{"formula": "ZrAgIn2", "sg": "P4/mmm", "xc": "WC", "density of states within about 0.2 eV of the Fermi energy [states/eV per atom]": 0.386, "mean carrier speed at the Fermi energy [10⁵ m/s]": 5.786}
{"formula": "HfV₂SiC₄", "sg": "P3m1, no. 156", "case": "using the HfCr₂SiC₄ cell parameters", "xc": "DFT (PBEsol)", "density of states within about 0.2 eV of the Fermi energy [states/eV per atom]": 0.609}
{"formula": "ScNiAl₂", "sg": "Cmcm, no. 63", "xc": "r2SCAN+rVV10", "density of states within about 0.2 eV of the Fermi energy [states/eV per atom]": 0.383}
{"formula": "Pt₂CuAl", "sg": "P4/mmm, no. 123", "xc": "DFT (PBEsol)", "density of states within about 0.2 eV of the Fermi energy [states/eV per atom]": 0.187, "mean carrier speed at the Fermi energy [10⁵ m/s]": 5.912}
{"formula": "LaPd₄Pt", "sg": "Cmmm, no. 65", "xc": "optB88-vdW", "density of states within about 0.2 eV of the Fermi energy [states/eV per atom]": 0.734}
{"formula": "Y₂ZrN₃", "sg": "P-3m1, no. 164", "case": "at p = 4 GPa", "xc": "MS-B86bl", "density of states within about 0.2 eV of the Fermi energy [states/eV per atom]": 0.181}
{"formula": "In4NP2As", "sg": "R3m", "case": "at 6 GPa", "xc": "DFT (r2SCAN)", "density of states within about 0.2 eV of the Fermi energy [states/eV per atom]": 0.063}
{"formula": "Hf3TaC4", "sg": "P4/mmm", "xc": "SCAN", "density of states within about 0.2 eV of the Fermi energy [states/eV per atom]": 0.178}